Be4Si3CN8 (space group P1)
functional: DFT (r2SCAN)
shear modulus: 203 GPa
Young modulus: 480 GPa

CrTiO4 (space group P21/c)
functional: DFT (r2SCAN)
shear modulus: 117.8 GPa
Young modulus: 305 GPa

Fe6Si2B (space group P-62m)
functional: DFT (r2SCAN)
shear modulus: 105 GPa
Young modulus: 270 GPa

orthorhombic FePd5Si3 (space group Amm2)
functional: DFT (r2SCAN)
shear modulus: 51 GPa
Young modulus: 140 GPa